[PBEsol at r2SCAN's lattice] β-Ga2O3 (C2/m), Si on Ga's site next to Zn on Ga's site, charge +1, at a 4-fold site of Ga, C1 symmetry: mean Si–O distance (defect Si to 4 O neighbours) = 1.660 Å
[HSE06 at r2SCAN's lattice] ZnO, complex of Si incorporated on the Zn sublattice and a Zn vacancy defect, C1-symmetric defect with net charge 0 (remark: further local modes may be missing): mean Si–O distance (defect Si to 4 O neighbours) = 1.653 Å
[PBEsol at r2SCAN's lattice] quartz-type GeO₂, complex of Si incorporated on the Ge sublattice and Si incorporated on the Ge sublattice, C1-symmetric defect with net charge 0: Si–O separation averaged over 4 neighbouring O atoms around the defect's other Si atom = 1.635 Å, mean separation of one of the defect's two silicon atoms from 4 neighbouring oxygen atoms = 1.635 Å
[HSE06 at r2SCAN's lattice] bixbyite In₂O₃ (Ia-3), complex of Si incorporated on the In sublattice and Ti incorporated on the In sublattice, C1-symmetric defect with net charge +2: mean Si–O distance (defect Si to 4 O neighbours) = 1.687 Å